Calculated properties

Crystal  Space group  Case  Functional  Remark  Result
trigonal Al (aluminum)  P31m, No. 157  In substitutional (In_Al) (site 1 of 4), substituted fraction x = 1/54  LDA  doubtful  density of states within about 0.4 eV of the Fermi energy 0.452 states/eV per atom
MoFeIr6  P4/mmm  -  r2SCAN+rVV10  not the ground state  density of states within about 0.4 eV of the Fermi energy 0.687 states/eV per atom; near-EF spin polarization 14.92 %; largest atomic spin magnetic moment 3.391 μB
cubic NZr4  Pm-3m, No. 221  C at the N position (C_N), substituted fraction x = 1/8  LDA  -  density of states within about 0.4 eV of the Fermi energy 0.895 states/eV per atom
orthorhombic Cu2GeHgS2Te2  Fmm2, No. 42  -  GGA-PBEsol  doubtful: the average over energy may be far from the value at the Fermi level itself, and can even change the other way  density of states within about 0.4 eV of the Fermi energy 0.181 states/eV per atom
Hf3SSeTe4  P3m1  neutral Hf vacancy (next to 3 S), 36-atom cell  r2SCAN+rVV10  doubtful: the cell, or its vacuum, may be too small for this result  density of states within about 0.4 eV of the Fermi energy 0.181 states/eV per atom
B2 nickel monoaluminide  Pm-3m, No. 221  Rh at the Ni position (Rh_Ni), substituted fraction x = 1/16  GGA-PBEsol  -  density of states within about 0.4 eV of the Fermi energy 0.435 states/eV per atom
L12 Fe3Pt  Pm-3m, No. 221  Ag at the Fe position (Ag_Fe), substituted fraction x = 1/24  GGA-PBEsol  -  density of states within about 0.4 eV of the Fermi energy 1.205 states/eV per atom; near-EF spin polarization -27.87 %; largest atomic spin magnetic moment 2.713 μB
monoclinic AlSb2Ti5  C2/c, No. 15  -  HSE  -  density of states within about 0.4 eV of the Fermi energy 0.552 states/eV per atom